First-principles data

| compound | symmetry | case | theory | remark | result |
|---|---|---|---|---|---|
| V4Rh4Co | I4/mmm | - | HSE06 | doubtful: it includes the strain energy of another functional's geometry | ΔHf -0.3 eV per atom |
| LaYMg4Cd2 | P4/mmm | - | r²SCAN | - | volume per atom 24 Å^3/atom |
| SrAu2Ag2 | I4/mmm | Li substituting for Ag, 1 in 10 | r2SCAN+SOC | - | electronic DOS in a window of about ±0.4 eV centered on the Fermi energy 0.323 states/eV per atom |
| Pb2SnS2Se | P-3m1 | (10-10) facet, 10.9-Å-thick slab | PBEsol | - | electron affinity 4.1 eV |
| HfTi2Ge2 | P4/mbm | - | r²SCAN | - | electronic DOS in a window of about ±0.4 eV centered on the Fermi energy 0.684 states/eV per atom |
| CaZnOS | P63mc | (11-20) facet, 9.3-Å-thick slab | LDA | - | electron affinity 2.7 eV |
| LiTlSe2 | I-42d | (110) facet, 10.5-Å-thick slab | HSE06 | - | calculated band gap Eg 2.1 eV |
| Ta5Co | Cmmm | - | PET-OMat-S (machine-learned potential) | - | minimum optical phonon frequency ω_min at the Γ point (imaginary modes negative) 89.12 cm⁻¹ |
| Ti6RhCu | Fmmm | - | HSEsol | - | electronic DOS in a window of about ±0.4 eV centered on the Fermi energy 0.647 states/eV per atom |
| RuCoNi2Al4 | P4/mmm | point defect Ir_{Ru}, site fraction 1/4 | PBEsol | - | a-axis lattice constant 5.728 Å; lattice parameter c 2.932 Å; mean dopant-site bond length (CN = 14) 2.691 Å; atomic volume change ΔΩ/Ω0 0.144 % |
| AuSnSb | Pbca | (001) facet, 19.7-Å-thick slab | PET-OMAD-S (machine-learned potential) | - | surface energy σ 0.6 J/m2 |
| LaNiGa3 | I4mm | - | AM05 | - | electronic DOS in a window of about ±0.4 eV centered on the Fermi energy 0.505 states/eV per atom |